Calculated properties

At the RPBE on rescaled r²SCAN geometries level, a free-standing 0.77 nm thick (0001) film of hexagonal Al3Ir (P63/mmc) (6 atomic layers, both faces Al-terminated and cut 1.32 Å above the next Al/Ir layer, 300 K, current along [1-100]) (remark: not checked against measurements) shows a ballistic conductance per width of 5.52 G₀/nm, a ballistic conductance per cross-sectional area of 0.546 ×10¹⁵ S/m², a ratio to the bulk's ballistic conductance per area of 2.14, a ratio to the bulk's conductivity (at the same constant relaxation time) of 2.24 and a share of the ballistic conductance in the better-conducting spin channel of 50 %. According to DFT (r2SCAN), a free-standing 0.85 nm thick (100) film of Mo2N (I41/amd) (4 atomic layers, 300 K, current along [010]) (remark: not checked against measurements) has a ballistic conductance per width of 5.90 G₀/nm, a ballistic conductance per cross-sectional area of 0.538 ×10¹⁵ S/m², a ratio to the bulk's ballistic conductance per area of 0.583 and a ratio to the bulk's conductivity (at the same constant relaxation time) of 0.544. According to DFT (r2SCAN), a free-standing 1.18 nm thick (111) film of cubic Mo (Im-3m) (13 atomic layers, with 5.8 Cl atoms/nm² adsorbed in an ordered layer on the top face, 300 K, current along [10-1]) (remark: not checked against measurements) has a ballistic conductance per width of 6.33 G₀/nm, a ballistic conductance per cross-sectional area of 0.414 ×10¹⁵ S/m², a ratio to the bulk's ballistic conductance per area of 0.360, a ratio to the bulk's conductivity (at the same constant relaxation time) of 0.111 and a ratio to the clean film's ballistic conductance (along the same crystal direction) of 0.873. According to PBEsol on rescaled r²SCAN geometries, a free-standing 0.76 nm thick (10-10) film of Ti (P63/mmc) (6 atomic layers, both faces Ti-terminated and cut 0.85 Å above the next layer, 300 K, current along [1-210]) (remark: not checked against measurements; a lower magnetic state may have been missed; the relaxation wasn't fully converged; functionals differ widely on its moments) has a ballistic conductance per width (Fermi level shifted by -0.2 eV) of 6.23 G₀/nm, a ballistic conductance per width (Fermi level shifted by -0.1 eV) of 8.29 G₀/nm, a ballistic conductance per width (Fermi level shifted by +0.1 eV) of 11.5 G₀/nm and a ballistic conductance per width (Fermi level shifted by +0.2 eV) of 12.1 G₀/nm.